Computed values

crystal	space group	system	theory	result
SrTiSb	I4/mmm, #139	+0.5% (110) biaxial strain	HSE	density of states within about 0.2 eV of the Fermi energy 0.610 states/eV per atom; ΔE vs. the undeformed cell 0.466 meV per atom; half-trace of the in-plane stress tensor (compression negative) 0.509 GPa
Au2AgCuIn2	C2, #5	-	r2SCAN-L	density of states within about 0.2 eV of the Fermi energy 0.253 states/eV per atom
Al3PBi2	P3m1, #156	-	GGA-PBEsol	density of states within about 0.2 eV of the Fermi energy 0.054 states/eV per atom; Hill-averaged shear modulus G_H 25.82 GPa; Young's modulus E in the Hill approximation 66.47 GPa; stiffness matrix element C11 89.06 GPa; stiffness matrix element C12 35.97 GPa; stiffness matrix element C13 28.62 GPa
Ba2NiAuAs2	P-6m2, #187	-	r²SCAN	density of states within about 0.2 eV of the Fermi energy 0.560 states/eV per atom; direction-averaged ω_p 2.985 eV; in-plane Drude plasma frequency 3.653 eV; direction-averaged ρλ 32.63 10⁻¹⁶ Ω m²; in-plane ρλ product 21.78 10⁻¹⁶ Ω m²
Pd5Ge	C2/m, #12	constrained to the Ni5Ge lattice	GGA-PBEsol	density of states within about 0.2 eV of the Fermi energy 0.566 states/eV per atom
Ti2N	Pnnm	on the lattice of Zr2N	vdW-DF-cx	density of states within about 0.2 eV of the Fermi energy 0.666 states/eV per atom
Sc2TiRh3	Cmmm	-	r²SCAN	density of states within about 0.2 eV of the Fermi energy 0.705 states/eV per atom
HfWSSe3	P3m1, #156	-	LDA	density of states within about 0.2 eV of the Fermi energy 0.225 states/eV per atom
LiTi2C	R3m, #160	-	GGA-PBEsol	density of states within about 0.2 eV of the Fermi energy 0.879 states/eV per atom; mean Fermi velocity ⟨v_F⟩ 1.992 10⁵ m/s; Hill-averaged shear modulus G_H 34.71 GPa; Young's modulus E in the Hill approximation 89.37 GPa; stiffness matrix element C11 210.0 GPa; stiffness matrix element C12 65.16 GPa
HgGa4Bi4Te	R3m, #160	constrained to the HgGa4Sb4Te lattice	GGA-PBEsol	density of states within about 0.2 eV of the Fermi energy 0.063 states/eV per atom
Cu3GeN	Pm-3m, #221	-	r²SCAN	density of states within about 0.2 eV of the Fermi energy 0.441 states/eV per atom
LaCuIn	P63/mmc, #194	-	LDA (VWN)	density of states within about 0.2 eV of the Fermi energy 0.839 states/eV per atom